DFT results

According to transition-state theory on rev-vdW-DF2//r2SCAN+rVV10, the reaction O-H* + CoCp2 → O-Co(C5H5)* + CpH (CoCp2 = bis(cyclopentadienyl)cobalt) at a full inhibitor layer of acetic acid (bound by AcOH + OH* → C2H3O2* + H2O; 0.7 per nm²) on methylated a-SiO₂ representing SiOCH, with surface densities of 2.8 nm⁻² for Si-CH₃ and 1.4 nm⁻² for OH (1.45 nm² slab cell, gas phase at 10 Pa) (remark: not checked against measurements; one patch of a glass that a learned potential made; the slab may have a lower form; with estimated vibrations) has an Arrhenius activation energy for product desorption into the gas phase at 250 °C of 1.05 eV and a base-10 logarithm of the product desorption rate constant in s⁻¹ at 250 °C of 9.1.
At the transition-state theory on HSE06-D3(BJ)//r2SCAN+rVV10 level, the reaction [C4H9S]* + MoO2Cl2 → Cl* + [C4H9S]MoO2Cl at a full inhibitor layer of butanethiol (bound by BuSH + OH* → C4H9S* + H2O; 3.3 per nm²), less one molecule per cell, on a-HfO₂ with a surface OH coverage of 6.7 per nm² (1.19 nm² slab cell, gas phase at 10 Pa) (remark: not checked against measurements; one patch of a glass that a learned potential made; with estimated vibrations) shows an Arrhenius activation energy for product desorption into the gas phase at 400 °C of 1.42 eV and a base-10 logarithm of the product desorption rate constant in s⁻¹ at 400 °C of 9.3.
At the transition-state theory on rev-vdW-DF2//r2SCAN+rVV10 level, the reaction Mo(cht)(CO)3 → Mo(cht)(CO)2* + CO (Mo(cht)(CO)3 = tricarbonyl(cycloheptatriene)molybdenum) at a full inhibitor layer of butanal (bound by butanal → C4H8O*; 0.9 per nm²) on a-Si₃N₄ surface bearing 4.3 NH₂ groups and 4.3 NH groups per nm² (1.16 nm² slab cell, gas phase at 10 Pa) (remark: not checked against measurements; its edge-sharing tetrahedra may be unusually reactive; one patch of a glass that a learned potential made; the slab has a lower form; with estimated vibrations) shows an Arrhenius activation energy for product desorption into the gas phase at 250 °C of 0.12 eV and a base-10 logarithm of the product desorption rate constant in s⁻¹ at 250 °C of 12.5.
According to transition-state theory on ωB97M-V//r2SCAN+rVV10, the reaction [C2H3O2]* + Mo(cht)(CO)3 → [C2H3O2]Mo(cht)(CO)2* + CO (Mo(cht)(CO)3 = tricarbonyl(cycloheptatriene)molybdenum) at a full inhibitor layer of acetic acid (bound by AcOH + OH* → C2H3O2* + H2O; 5.4 per nm²) on a-Al₂O₃ with a surface OH coverage of 7.2 per nm² (1.11 nm² slab cell, gas phase at 10 Pa) (remark: not checked against measurements; one patch of a glass that a learned potential made; the reference layer relaxed to a lower form; the slab has a lower form; with estimated vibrations) has an Arrhenius activation energy for product desorption into the gas phase at 250 °C of 0.23 eV and a base-10 logarithm of the product desorption rate constant in s⁻¹ at 250 °C of 12.1.
At the transition-state theory on HSE06-D3(BJ)//r2SCAN+rVV10 level, the reaction O-H* + MoCl5 → O-MoCl4* + HCl at a full inhibitor layer of bis(dimethylamino)dimethylsilane (bound by SiMe2(NMe2)2 + H* → SiC4H12N* + C2H7N; 1.4 per nm²) on Cu₂O(100) with 5.6 bridging OH/nm² (model of native copper oxide) (1.43 nm² slab cell, gas phase at 10 Pa) (remark: not checked against measurements; its electronic state is in doubt; with estimated vibrations) shows an Arrhenius activation energy for product desorption into the gas phase at 400 °C of 0.42 eV and a base-10 logarithm of the product desorption rate constant in s⁻¹ at 400 °C of 12.3.